Within r2SCAN, a Cd-for-Ge substitution (Cd_{Ge}) in Heusler Co2FeGe (1 in every 8 substituted) is found to have a density of states within about 0.4 eV of the Fermi level of 0.213 states/eV per atom, a spin polarisation near the Fermi level of 50.56 %, a net spin moment of the cell of 46 μB and a largest spin moment on one atom of 3.112 μB.

UCu2As2 (P-3m1) was studied in HSE06, where its density of states within about 0.4 eV of the Fermi level equals 0.161 states/eV per atom, its spin polarisation near the Fermi level equals 94.07 % and its largest spin moment on one atom equals 1.897 μB.

A Si-for-Ga substitution (Si_{Ga}) in GaZnAu6Ba2 (R-3m) (1 in every 4 substituted) was studied in PBEsol, where its density of states within about 0.4 eV of the Fermi level equals 0.412 states/eV per atom.

A Ga-for-Al substitution (Ga_{Al}) (site 3 of 4) in Al7Ti3 (P-1) (1 in every 21 substituted) was studied in PBEsol, where its density of states within about 0.4 eV of the Fermi level equals 0.470 states/eV per atom.

A Li-for-Pt substitution (Li_{Pt}) in L12 Pt3Ti (Pm-3m) (1 in every 24 substituted) was studied in r2SCAN, where its density of states within about 0.4 eV of the Fermi level equals 0.758 states/eV per atom.

body-centered cubic Ag was studied in LDA, where its density of states within about 0.4 eV of the Fermi level equals 0.299 states/eV per atom.

Ga6RhIr2 (P-3m1) was studied in HSE06, where its density of states within about 0.4 eV of the Fermi level equals 0.357 states/eV per atom.

An Au-for-Co substitution (Au_{Co}) in CoHfSi (Pnma) (1 in every 8 substituted) was studied in r2SCAN, where its density of states within about 0.4 eV of the Fermi level equals 0.624 states/eV per atom.

Pd9Ag2Sn (P4/mmm) was studied in r2SCAN, where its density of states within about 0.4 eV of the Fermi level equals 0.793 states/eV per atom.

Within r2SCAN, a Cl-for-Se substitution (Cl_{Se}) in Sc2SeS (P63/mmc) (1 in every 8 substituted) is found to have a density of states within about 0.4 eV of the Fermi level of 0.423 states/eV per atom.

Cu substituting for Ag in Au5AgGa2 (I4/mcm) (1 in 4) was studied in PBEsol, where its density of states within about 0.4 eV of the Fermi level equals 0.243 states/eV per atom.

Within r2SCAN, Y4RhAl (F-43m) is found to have a density of states within about 0.4 eV of the Fermi level of 0.775 states/eV per atom.